First-principles data

Crystal & Space group & Theory & Remark & Result \\
\hline
Pt2FeMg & P4/mmm & PBEsol & - & min. optical phonon freq. at Γ (imag. as negative) 83.64 1/cm \\
HgCu2Cl2Br2 & C2 & GFN1-xTB (tight binding) & without LO-TO splitting & highest-frequency Γ mode without LO–TO splitting 245 1/cm \\